Simulation summary

Q: What does HSE give for LaInAl (P-6m2)?
A: The density of states within about 0.2 eV of the Fermi level is 0.357 states/eV per atom and the mean Fermi velocity is 6.858 10⁵ m/s.